Calculated properties

With GGA-PBEsol, we obtain for K2V2Br5Cl (Amm2) (remark: not the ground state) a formation energy of -1.3 eV atom⁻¹.

Calculations on ScGa4AlN6 (P3m1) with r2SCAN meta-GGA yield a formation energy of -1.0 eV atom⁻¹.